{"formula": "TaS4", "sg": "P4/mcc", "xc": "PET-OMAD-S (machine-learned potential)", "remark": "without LO-TO splitting", "ω_max(Γ) [cm^-1]": 384}
{"formula": "vacancy-ordered double perovskite Cs2GeCl6", "xc": "PBEsol", "minimum optical phonon frequency ω_min at the Γ point (imaginary modes negative) [cm^-1]": 50.01}
{"formula": "LaNb2Ru3", "sg": "P4/mmm", "xc": "PBEsol", "second-order elastic constant C33 [GPa]": 299.1, "second-order elastic constant C44 [GPa]": 40.73, "Poisson's ratio (Voigt–Reuss–Hill average)": 0.330, "longitudinal wave speed cL in a polycrystal [km/s]": 5.050, "polycrystalline transverse sound velocity [km/s]": 2.545, "ΘD (elastic) [K]": 327.4}
{"formula": "Ca1 I6 Rb1 Sb1", "sg": "P312, no. 149", "case": "+1.5% biaxial strain in (0001), no Poisson relaxation", "xc": "PBEsol", "remark": "without LO-TO splitting", "ω_max(Γ) [cm^-1]": 182}
{"formula": "Bi1 Ti3", "sg": "Pm-3n, no. 223", "xc": "r2SCAN", "mass per unit volume [g/cc]": 7.905, "mean nearest-neighbour distance [Å]": 2.724, "a-axis lattice constant [Å]": 5.291, "mean Ti-site bond distance (CN = 14) [Å]": 3.075}
{"formula": "Al2 As3 Ga1", "sg": "Imm2, no. 44", "case": "P = 2 GPa", "xc": "PET-OMat-S (machine-learned potential)", "volume per atom [Å^3/atom]": 23.0}
{"formula": "kesterite Ag2ZnSnTe4", "case": "+0.75% (001) biaxial strain", "xc": "HSE06", "calculated minimum vertical band gap [eV]": 0.882, "E_strain [meV/atom]": -0.068, "average of the two in-plane principal stresses (tension taken as positive) [GPa]": 0.330}
{"formula": "β-MoB", "case": "+1% (010) biaxial strain", "xc": "WC", "D(E) averaged from about 0.2 eV below to about 0.2 eV above EF [states/eV per atom]": 0.456, "mean magnitude of the group velocity on the Fermi surface [10⁵ m/s]": 5.712}
{"formula": "Ca1 La1 Y1 Zn1", "sg": "I4/mmm, no. 139", "xc": "PBEsol+SOC", "D(E) averaged from about 0.2 eV below to about 0.2 eV above EF [states/eV per atom]": 1.217}
{"formula": "Ga5 In1 P6", "sg": "P31m, no. 157", "xc": "PET-OMAD-S (machine-learned potential)", "formation energy per atom [eV atom⁻¹]": -0.36}
{"formula": "Ge6 Si1 Sn1", "sg": "I-4, no. 82", "case": "+1% (001) biaxial strain", "xc": "r2SCAN", "E_strain [meV/atom]": 1.914, "average of the two in-plane principal stresses (tension taken as positive) [GPa]": 1.266}
{"formula": "double perovskite LiLa2NbO6", "case": "sheared by +1.5% between the [001] and [010] axes", "xc": "HSE06", "calculated bandgap energy [eV]": 5.15}
{"formula": "Ba2Ca2Au4As3P", "sg": "Cm", "case": "at 3 GPa", "xc": "r2SCAN", "remark": "without LO-TO splitting", "ω_max(Γ) [cm^-1]": 280}
{"formula": "Au1 Ba1 Ge2 Si1", "sg": "I4mm, no. 107", "xc": "MACE-MPA-0 (machine-learned potential)", "shear modulus (VRH average) [GPa]": 26.32, "VRH-averaged elastic modulus E [GPa]": 69.09, "second-order elastic constant C11 [GPa]": 92.51, "second-order elastic constant C12 [GPa]": 50.38, "second-order elastic constant C13 [GPa]": 42.83, "second-order elastic constant C33 [GPa]": 95.02}
{"formula": "As1 S3 Y4", "sg": "I4/mmm, no. 139", "xc": "HSE06", "formation energy per atom [eV atom⁻¹]": -2.13}
{"formula": "C2 Hf1 Nb1", "sg": "Pmmn, no. 59", "xc": "PBEsol", "room-temperature resistivity [μΩ cm]": 22.4}
{"formula": "Cd2HgZnS4", "sg": "P3m1", "xc": "LDA", "formation energy per atom [eV atom⁻¹]": -0.60}
{"formula": "Ge3 S6 Se2 Si1", "sg": "P1, no. 1", "xc": "optB88-vdW", "remark": "doubtful: it relaxed to a cell whose proportions differ from the given one's by over 8%", "electron effective mass [mₑ]": 0.67}
{"formula": "Cd1 Hg1 Te4 Zn2", "sg": "Cm, no. 8", "case": "-1% [100] uniaxial strain", "xc": "r2SCAN", "volume per atom [Å^3/atom]": 31.6}
{"formula": "wolframite-type ScNbO4", "sg": "P2/c", "xc": "r2SCAN", "a-axis lattice constant [Å]": 4.821, "b-axis lattice constant [Å]": 5.688, "lattice parameter c [Å]": 5.093, "mass per unit volume [g/cc]": 4.801, "mean nearest-neighbour distance [Å]": 1.942, "angle between the a and c axes of the conventional cell [°]": 91.08}
{"formula": "Ba1 Si1 Sr1", "sg": "Pnma, no. 62", "xc": "PET-OMAD-S (machine-learned potential)", "volume per atom [Å^3/atom]": 34.3}
{"formula": "Cu2 Ni1 Sn4", "sg": "C2/m, no. 12", "case": "+2% [001] uniaxial strain, lateral dimensions fixed", "xc": "PBEsol", "minimum optical phonon frequency ω_min at the Γ point (imaginary modes negative) [cm^-1]": 71.06}
{"formula": "Fr1 In1 Se2", "sg": "R-3m, no. 166", "xc": "HISS", "ΘD (elastic) [K]": 174.3}
{"formula": "Ir4 Ni1 Si2", "sg": "R-3m, no. 166", "case": "+3% (0001) biaxial strain", "xc": "PBEsol", "minimum optical phonon frequency ω_min at the Γ point (imaginary modes negative) [cm^-1]": 98.47}
{"formula": "AgPN2", "sg": "I-42d", "case": "at 4 GPa", "xc": "r2SCAN", "(V − V0)/V0 [%]": -1.920}
{"formula": "Al1 Ga3 P1 Sb3", "sg": "Cm, no. 8", "case": "-1% (010) biaxial strain", "xc": "r2SCAN", "longest Ga–neighbour distance in the first coordination sphere [Å]": 2.673, "strain along the (010) plane normal [%]": 0.581}
{"formula": "Ca2Nb2O7", "sg": "C2/m", "xc": "r2SCAN", "a-axis lattice constant [Å]": 6.792, "b-axis lattice constant [Å]": 9.644, "lattice parameter c [Å]": 5.472, "mass per unit volume [g/cc]": 3.568, "mean nearest-neighbour distance [Å]": 1.937, "angle between the a and c axes of the conventional cell [°]": 101.0, "experimental value": "Ca2Nb2O7 (phase not stated): density = 4.496 g/cm³ (from XRD lattice parameters)"}
{"formula": "Al2 N4 Sc1 Y1", "sg": "P2/m, no. 10", "case": "+3.6% biaxial strain in (001), no Poisson relaxation", "xc": "GW (G0W0@r2SCAN)", "remark": "doubtful: the result may have an error that comes from the set-up or the analysis", "calculated bandgap energy [eV]": 1.73}
{"formula": "Cd1 Te2 Zn1", "sg": "R3m, no. 160", "xc": "MACE-MPA-0 (machine-learned potential)", "formation energy per atom [eV atom⁻¹]": -0.48}
{"formula": "Al5 Rh3", "sg": "P-6m2, no. 187", "xc": "BEEF-vdW", "remark": "doubtful", "D(E) averaged from about 0.2 eV below to about 0.2 eV above EF [states/eV per atom]": 0.541}
{"formula": "Cd3 S1 Se3 Sn1", "sg": "R3m, no. 160", "xc": "MS0", "D(E) averaged from about 0.2 eV below to about 0.2 eV above EF [states/eV per atom]": 0.110}
{"formula": "NbNiCuIn", "sg": "F-43m", "xc": "LDA", "volume per atom [Å^3/atom]": 14.2}